Computed values

According to DFT-PBEsol, MgZn3Se2Te2 (space group Pm) has a m<sub>e</sub>* of 0.10 m0.
According to optB88-vdW, AuCuSn<sub>8</sub> (space group C222, No. 21) (uniaxial strain ε = -2% along [100]) (remark: doubtful) has a DOS near E<sub>F</sub> (about ±0.2 eV) of 0.488 states/eV per atom.
According to DFT-PBEsol, NiVTe4 (space group P21/m) has a DOS near E<sub>F</sub> (about ±0.4 eV) of 0.608 states/eV per atom.
According to MACE-MPA-0 (machine-learned potential), InGa2AlO6 (space group R3) (-1.5% uniaxial strain along [1-100]) has a strain energy of 1.755 meV/atom and a uniaxial stress (tension positive) of -3.677 GPa.